Simulation summary

SiFCH3 adsorbed on Ni/Si-terminated NiSi(010) (axes b < a < c) / rev-vdW-DF2 / shortest bond from adsorbate Si to surface Si: 2.36 Å / C-H bond length within the adsorbate: 1.10 Å / C-Si bond length within the adsorbate: 1.87 Å / Si-F bond length within the adsorbate: 1.63 Å
TiN (100), bare, reaction OctSH → C8H17S* + H* (by S-H scission, on the surface's metal atoms; OctSH = 1-octanethiol), 1.78 nm² cell / r2SCAN+rVV10 (remark: a structure isn't fully relaxed; crowded by its periodic images) / Bader charge of the reacting S atom at the transition state: -0.34 e / Bader charge of the reacting H atom at the transition state: -0.20 e
aqueous reaction with reactants HF and Si(NH2)2(NHSiH3)2 and products NH3 and SiF(NH2)(NHSiH3)2, undissociated molecules at 1 mol/L in pure water, no explicit solvent / DLPNO-CCSD(T)/CBS//B3LYP-D4 plus ωB97M-V/SMD solvation (remark: checked against only a few measurements; the continuum hydrates HF too weakly) / Gibbs energy of reaction at 25 °C: -91.0 kJ/mol
beta-Ga2O3 (C2/m) containing 1.6×10²¹ hafnium atoms per cubic centimeter in place of 4.17% of its gallium atoms, periodic array of neutral dopants, site beside 6 O, at the undoped r2SCAN lattice, site symmetry m, no spin-orbit coupling / TASK on r2SCAN geometries (remark: the same calculation in HSE06 missed its lab check) / rise of the absorption edge (undoped host with as many electrons in rigid bands): 1.293 eV / optical effective mass (undoped host with as many electrons in rigid bands): 0.492 m_e / unscreened plasma energy (undoped host with as many electrons in rigid bands): 2.11 eV
gas-phase reaction AlH2(OMe) → AlH3 + HCHO / PBE0-D3(BJ) / magnitude of the transition state's imaginary frequency: 357 cm-1 / C-H distance in the transition state (breaking bond): 2.299 Å / Al-O distance in the transition state (breaking bond): 2.018 Å / Al-H distance in the transition state (forming bond): 1.637 Å
monoclinic (P21/c) HfO2 with Ca on 6.25% of the cation sites and compensating vacancies on 3.12% of the O sites, clamped to the polar phase's (001) plane at -2% biaxial strain, in its own lowest orientation, one quasi-random Hf30Ca2O62 cell / r2SCAN+rVV10 / density: 9.924 g/cm³ / effective polar phonon frequency: 358 cm-1
clean Pt(111) vs. amorphous SiO2 with 4.1 OH/nm², initial uptake of HfCl4 after the inhibitor trimethoxy(propyl)silane (100 Pa; a layer with a one-molecule gap in each cell wherever it stays), precursor at 10 Pa / transition-state theory on optB88-vdW//r2SCAN+rVV10 (no better than guessing on published processes) (remark: r2SCAN+rVV10 missed its lab check on sticking probabilities; first steps on ideal surfaces, not a film's selectivity; one patch of a glass that a learned potential made; the slab has a lower form; this approach missed its lab check on selectivity; uptake on Pt(111) is rough) / log10 of the uptake rate on Pt(111) over that on SiO2 (150 °C): 0.0
bare amorphous InGaZnO4, surface Ga atom (bonded to 3 O, and to Cl of the adsorbate; 1.2 Å below the adsorbate-free surface's top heavy atom) beside intact adsorbed TaCl5, coverage 0.86 per nm² / PBEsol ΔSCF on r2SCAN+rVV10 geometries (remark: its lab check passed, but had no case like this; one small patch, and a learned potential made the glass; partly dissociated, with a bond stretched by over 18%; a bond of the surface opens) / core-level Ga 2p3/2 binding-energy shift (relative to the substrate's own line): 0.94 eV
acetylacetone (enol) adsorbed on bare Mo(110), coverage 0.89 per nm², intact / r2SCAN+rVV10 / net Bader charge on the adsorbate: -1.25 e / work function change on adsorption: -0.95 eV
gaseous ZrCl4(PH3), name: tetrachloro(phosphine)zirconium / r2SCAN-D4//ωB97X-D3(BJ) (remark: not checked against measurements) / vertical ionization energy: 9.92 eV / adiabatic ionization energy: 9.40 eV / vertical electron affinity: 0.93 eV / adiabatic electron affinity: 1.44 eV / anion vertical detachment energy: 1.80 eV
HfO2 [P2_1/c], baddeleyite structure, axes a < b < c, β = 100°, in compression along [001], other stresses relaxed / DFT-PBEsol / true compressive stress (at 12% compressive strain): 18.3 GPa / true compressive stress (at 13% compressive strain): 18.9 GPa
V_O–Cl complex near the a-Al2O3/a-InGaZnO4 interface, 0.7 Å into the amorphous InGaZnO4 from interface 2 / hybrid DFT (HSE06) (remark: one site in one model; shallow levels aren't counted) / stable charge across the gap of amorphous InGaZnO4: 1 e
Si(100)-p(2×2) + 6.8 F/nm², adsorbed on the bare buckled-dimer surface, reaction HF(g) → F(surface) + 1/2 H2(g), 1.18 nm² cell / rev-vdW-DF2//r2SCAN+rVV10 (remark: r2SCAN+rVV10 missed its lab check on metals) / mean reaction energy (from zero up to this coverage): -1.88 eV
bare monoclinic ZrO2(-111), surface O atom (bonded to H and 2 Zr; 0.1 Å above the adsorbate-free surface's top heavy atom) beside reacted acetic acid (split into C2H3O2 (on Zr) and H (on O)), coverage 0.75 per nm² / PBEsol ΔSCF on r2SCAN+rVV10 geometries (remark: its lab check passed, but had no case like this; other products may be lower) / core-level O 1s binding energy (from the vacuum level of the adsorbate-free surface, calibrated to one measured line): 536.65 eV / core-level O 1s binding-energy shift (relative to the substrate's own line): 1.31 eV
amorphous SiO2 with a surface F coverage of 4.1 nm⁻², etch step (*O)2SiF2 + HF(g) + HF(g) → (*O)SiF3 + *OH + HF(g) (HF breaking the Si-O back bond, with a second HF as the proton's relay), at the Si that starts bonded to F at 1.56, F at 1.58, O at 1.60 and O at 1.61 Å, whose 1.61 Å bond breaks, 1.45 nm² cell / HSE06-D3(BJ)//r2SCAN+rVV10 (remark: not checked against measurements; one patch of a glass that a learned potential made; one site of one small amorphous model; the surface is metastable, as it has a lower form) / reaction energy (from the separated reactants to the separated products): -0.31 eV / reaction energy (from the separated reactants to the adsorbed products, before desorption): -0.77 eV / desorption energy of the gaseous product: 0.46 eV
the gas-phase reaction HfI4 + cyclo[NHSiH2NHSiH2] → Hf(cyclo[NSiH2NHSiH2])I3 + HI, second reactant: a molecular model of a silazane ring of two Si; surface modeled: silicon nitride / PBE0-D3(BJ)//ωB97X-D3(BJ) (remark: not checked against measurements; a structure keeps a stray imaginary mode) / reaction enthalpy at 298 K: 26.5 kJ/mol